r2SCAN run on InAuTiMg (space group P4mm, tetragonal) finished: Ti–Au nearest-neighbor distance = 2.79 Å, Mg–Au nearest-neighbor distance = 2.81 Å, Ti–In nearest-neighbor distance = 3.03 Å
r2SCAN run on Zn₃PdSc₄ (space group P4/mmm, tetragonal) finished: unscreened Drude ħω_p = 4.45 eV, minimum unscreened plasma energy over polarizations = 4.03 eV, ħω of the lowest plasmon = 13.36 eV, plasmonic quality factor −ε1/ε2 at 633 nm = 0.17, solar-weighted absorptance of an optically thick sample = 46 %, luminous transmittance T_lum for a 10 nm thin film = 36 %
r2SCAN run on ordered LaNi₂Ga₁.₅Al₀.₅ (space group P4̄m2, tetragonal) finished: Ni–Ga nearest-neighbor distance = 2.40 Å, Ni–Al nearest-neighbor distance = 2.47 Å, La–Ni nearest-neighbor distance = 3.17 Å
r2SCAN run on ordered Rb₀.₅Na₀.₅CuF₄ (space group I4̄, tetragonal) finished: energy spacing of the two uppermost valence bands = 0.00 eV